Calculated properties

Crystal  System  Functional  Remark  ¹⁷O quadrupole coupling C_Q (eQV_zz/h) [MHz]  EFG asymmetry parameter η
a-InGaZnO4 (low density, 4.75 g/cc)  O atom (neighbours Ga at 1.78 Å (which has 4 O), Ga at 1.79 Å (3 O); 2.83 Å from the defect) at interstitial H (charge -1; as H on metal; nearest metals Ga at 1.6 Å, Ga at 3.3 Å, Zn at 3.5 Å, Zn at 3.5 Å and Ga at 3.6 Å)  HSE06 on r²SCAN geometries  such values missed their lab check; a learned potential made the glass; usually not the lowest form at this charge; includes a lasting rearrangement of the glass; the sign means little, as η is near 1  5.34  0.91